[r²SCAN] MnBi2GeS6 (R3, #146), neutral manganese-on-bismuth antisite (Mn_{Bi}) (site 2 of 2), 30 atoms/cell (remark: not the ground state; doubtful: the moment doesn't fit the electron count, so bands are partly filled on this k-mesh): M_tot per cell = 15.12 μ_B, maximum atom-resolved spin moment = 4.327 μ_B
[PBEsol] Sr3Sn2O7 (Cmcm, #63), indium-on-strontium substitution (In_{Sr}) (5-fold site), site fraction 1/6 (remark: doubtful): M_tot per cell = 0.248 μ_B, maximum atom-resolved spin moment = 0.069 μ_B
[PBEsol+SOC] Fe3Al2Si3 (P-1), Mo substituting for Al (13-fold site), 1 in 8 (remark: doubtful): M_tot per cell = 0.909 μ_B, maximum atom-resolved spin moment = 0.308 μ_B
[HSE06] Ba2PbB6O12 (R-3, #148), lanthanum-on-barium substitution (La_{Ba}), site fraction 1/4 (remark: doubtful): M_tot per cell = 0.500 μ_B, maximum atom-resolved spin moment = 0.122 μ_B
[rVV10] CaAgSeCl (R-3m), Cd substituting for Ag, 1 in 8 (remark: doubtful: the moment doesn't fit the electron count, so bands are partly filled on this k-mesh): M_tot per cell = 0.556 μ_B, maximum atom-resolved spin moment = 0.087 μ_B
[PBEsol] MgAu2O4 (C2/c, #15), neutral magnesium vacancy (V_{Mg}), 28 atoms/cell (remark: doubtful: it relaxed to a cell whose proportions differ from the given one's by over 8%): M_tot per cell = 1.965 μ_B, maximum atom-resolved spin moment = 0.293 μ_B
[r²SCAN] chalcopyrite silver aluminum disulfide, lutetium-on-silver substitution (Lu_{Ag}), site fraction 1/8 (remark: doubtful): M_tot per cell = 1.607 μ_B, maximum atom-resolved spin moment = 0.387 μ_B
[HSE12s] Li3CeSb2 (P-3m1, #164), mercury-on-lithium substitution (Hg_{Li}) (7-fold site), site fraction 1/27: M_tot per cell = 10 μ_B, maximum atom-resolved spin moment = 1.035 μ_B
[r2SCAN+D4] Zn2In2S5 (R3m, #160), phosphorus-on-sulfur substitution (P_{S}) (next to 1 Zn), site fraction 1/20 (remark: doubtful: the moment doesn't fit the electron count, so bands are partly filled on this k-mesh): M_tot per cell = 0.556 μ_B, maximum atom-resolved spin moment = 0.147 μ_B
[PBEsol] KSnSb (P63mc, #186), neutral antimony self-interstitial (Sb_{i}), 24 atoms/cell (remark: doubtful): M_tot per cell = 0.457 μ_B, maximum atom-resolved spin moment = 0.068 μ_B
[r²SCAN] Ba2MgIrO6 (Fm-3m, #225), lithium-on-magnesium substitution (Li_{Mg}), site fraction 1/4 (remark: not the ground state; doubtful: the cells may be in different spin or electronic states, so their differences needn't come from the stated change): M_tot per cell = 8.266 μ_B
[PBEsol+U] CrAlF6 (R-3), Pb substituting for Al, 1 in 4: M_tot per cell = 11 μ_B, maximum atom-resolved spin moment = 2.932 μ_B
[optB88-vdW] stannite Cu2HgSiTe4 (I-42m, #121), tantalum-on-mercury substitution (Ta_{Hg}), site fraction 1/5 (remark: doubtful: a missing or small moment may come from starting with too little spin, or none): M_tot per cell = 0.499 μ_B, maximum atom-resolved spin moment = 0.407 μ_B
[revM06] Cs2AgNbSe4 (Fddd, #70), tin-on-niobium substitution (Sn_{Nb}), site fraction 1/4: M_tot per cell = 1 μ_B
[r2SCAN+D3(BJ)-ATM] lithium niobite (LiNbO2), calcium-on-niobium substitution (Ca_{Nb}), site fraction 1/8: M_tot per cell = 2.938 μ_B, maximum atom-resolved spin moment = 0.425 μ_B
[mBEEF] K2TlSbCl6 (R3, #146), neutral chlorine vacancy (V_{Cl}) (site 1 of 2), 30 atoms/cell: M_tot per cell = 1.001 μ_B, maximum atom-resolved spin moment = 0.366 μ_B
[r²SCAN] Fr2Na3Br5 (C2/m), neutral O interstitial, 30-atom cell: M_tot per cell = 2 μ_B, maximum atom-resolved spin moment = 1.482 μ_B
[r2SCAN+rVV10] inverse Heusler Fe2CoGe, ruthenium-on-germanium substitution (Ru_{Ge}), site fraction 1/8 (remark: doubtful): M_tot per cell = 50.06 μ_B
[r²SCAN] LaZrSbO6 (P312, #149), nitrogen-on-oxygen substitution (N_{O}), 5.56% N-doped: M_tot per cell = 1 μ_B, maximum atom-resolved spin moment = 0.722 μ_B
[SCAN] LiNbO3-type ZnPbO3, neutral lead vacancy (V_{Pb}), 40 atoms/cell: M_tot per cell = 4 μ_B, maximum atom-resolved spin moment = 0.663 μ_B
[PBEsol+SOC] Ba3TiFe2O9 (P-3m1), neutral Fe vacancy, 30-atom cell: M_tot per cell = 9.928 μ_B, maximum atom-resolved spin moment = 2.225 μ_B, maximum on-site orbital magnetic moment (absolute value) = 0.005 μ_B
[r²SCAN] PtNi3O6 (R3, #146), palladium-on-nickel substitution (Pd_{Ni}) (site 3 of 3), site fraction 1/12: M_tot per cell = 0.000 μ_B, maximum atom-resolved spin moment = 1.662 μ_B
[HSE06+D3(BJ)] Ga8Te3Se4S (P1), Bi substituting for Se (site 3 of 4), 1 in 8 (remark: doubtful): M_tot per cell = 0.500 μ_B, maximum atom-resolved spin moment = 0.074 μ_B
[MS-B86bl] ordered PbS0.5Te0.5 (R-3m, #166), neutral lead-on-tellurium antisite (Pb_{Te}), 32 atoms/cell (remark: doubtful: the moment doesn't fit the electron count, so bands are partly filled on this k-mesh): M_tot per cell = 1.781 μ_B, maximum atom-resolved spin moment = 0.298 μ_B